Simulation summary

Calculations on a Zn atom (with a share of the trapped electrons; neighbours O at 1.95, 1.99 and 2.04 Å; nearest metal Zn at 2.47 Å; 1.82 Å from the defect) at an O vacancy (charge 0; the missing O was bonded to 1 Ga and 3 Zn; nearest metals Ga at 1.6 Å, Zn at 1.8 Å, Zn at 1.8 Å, Zn at 3.1 Å and Ga at 3.4 Å) in a-InGaZnO4 obtained at a quenching rate of 3 K ps⁻¹ with LAK on r²SCAN geometries (remark: such values missed their lab check; a learned potential made the glass) yield a ⁶⁷Zn C_Q of -15.8 MHz and an asymmetry parameter η of the electric field gradient tensor of 0.31.